Simulation summary

formula	symmetry	theory	shortest bond length from P to its first coordination sphere [Å]	longest P–X distance (X = first-shell neighbor) [Å]
Zn4AsPN6	Cm, #8	r²SCAN	1.620	1.717